Simulation summary

- substitutional Al on the Ni sublattice at the Σ5 (310)/[001] STGB in fluorite NiSi₂, substituting for Ni 0.9 Å from the boundary plane, one solute atom per 0.92 nm²: DFT-r2SCAN (remark: not checked against measurements) E_seg vs. substitutional solute in bulk NiSi₂ (E_seg < 0: segregation favored) -0.82 eV